Calculated properties

adsorbate-free Al(111), band of the bend of CH bonded to two C (mixed with the C-C stretch of CH bonded to two C; bend of CH bonded to two C and Ru; the highest in wavenumber of 6 such; one mode per cell) at the reacting site after the step RuCp2 → Ru(C5H5)* + C5H5*, computational cell 1.1 nm² in area
functional: PBEsol
remark: such values missed their lab check in r2SCAN+rVV10; the product may have lower forms
wave number (harmonic): 1396 cm^-1

(101)-oriented alpha-cristobalite SiO2 with 4.9 Q3 Si-OH surface sites per nm², band of the O-H stretch of hydrogen-bonded OH bonded to Si (one mode per cell) at the reacting site before the step O-MoCl4* + SiH4 → O-MoHCl3* + SiH3Cl (earlier: MoCl5 binds at O-H and loses Cl as HCl), computational cell 1.6 nm² in area
functional: r2SCAN+rVV10
remark: such values missed their lab check in r2SCAN+rVV10
wave number (harmonic): 3635 cm^-1
harmonic wavenumber ν̃ of the deuterated analogue (D instead of H): 2649 cm^-1

adsorbate-free Cu(111), band of the umbrella of CH3 bonded to N (mixed with the antisymmetric deformation of CH3 bonded to Si; 2 modes per cell) at the reacting site after the step SiMe3(NMe2) → SiMe3* + NMe2*, computational cell 0.9 nm² in area
functional: rev-vdW-DF2
remark: such values missed their lab check in r2SCAN+rVV10; the product may have lower forms
intensity-weighted average harmonic wavenumber: 1399 cm^-1

adsorbate-free Mo(110), band of the symmetric Mo-C stretch of CH bonded to two C and two Mo (mixed with the Mo-C stretch of CH bonded to two C and Mo; skeletal bend at CH bonded to two C and two Mo; one mode per cell) at the reacting site before the step C5H5* → C5H4* + H* (earlier: Cp is adsorbed alone), computational cell 1.1 nm² in area
functional: r2SCAN+rVV10
remark: such values missed their lab check in r2SCAN+rVV10
wave number (harmonic): 356 cm^-1
harmonic wavenumber ν̃ of the deuterated analogue (D instead of H): 348 cm^-1

CuAu-I ordered InGaAs2 in P-4m2, complex of silicon incorporated on the indium sublattice and beryllium incorporated on the gallium sublattice (Si_{In}–Be_{Ga}), In and Ga in alternate (001) planes (the real alloy is mostly random), charge 0, C1 symmetry, local vibrational mode: the 4th highest of 6
functional: r²SCAN
wave number within the harmonic approximation: 355 cm^-1
ω_harm (defect ²⁸Si → ³⁰Si): 346 cm^-1

hydroxylated monoclinic HfO2(001) (bridging OH density 7.6 nm⁻²), band of the bend of OH bonded to two Hf and Mo (mixed with the bend of OH bonded to two Hf; the higher in wavenumber of 2 such; one mode per cell) at the reacting site after the step O-H* + MoO2Cl2 → O-MoO2Cl* + HCl, computational cell 1.1 nm² in area
functional: r2SCAN+rVV10
remark: such values missed their lab check in r2SCAN+rVV10; the product may have lower forms
wave number (harmonic): 787 cm^-1

β-Si3N4(0001) with 6.0 NH2/nm² and 6.0 NH/nm², band of the antisymmetric N-H stretch of weakly hydrogen-bonded NH2 bonded to Hf and Si (the lower in wavenumber of 2 such; one mode per cell) at the reacting site after the step N-H* + N-Hf(NH2)3* → (N)2Hf(NH2)2* + NH3 (earlier: HfCl4 binds at N-H and loses Cl as HCl, then NH3 replaces the grafted group's Cl with NH2, releasing HCl (three times)), computational cell 1.5 nm² in area
functional: rev-vdW-DF2
remark: such values missed their lab check in r2SCAN+rVV10; the product may have lower forms
wave number (harmonic): 3386 cm^-1

4H-SiC(0001), with one OH on each top Si atom, band of the Si-O stretch of OH bonded to Hf and Si (2 modes per cell) at the reacting site after the step O-H* + Hf(NMe2)4 → O-Hf(NMe2)3* + HNMe2, 1.0 nm² cell
functional: r2SCAN+rVV10
remark: an idealized termination; the product may have lower forms
intensity-weighted average harmonic wavenumber: 789 cm^-1
harmonic wavenumber ν̃ of the deuterated analogue (D instead of H): 769 cm^-1